{"compound": "Dy2Pd2Pb", "space_group": "P4/mbm", "system": "neutral Pb vacancy, Pb-rich", "method": "r2SCAN", "remark": "ends as Pd on Pb's site, 4.8 Å from a vacancy of Pd", "net magnetic moment change without the 4f contribution [μB]": 0.0}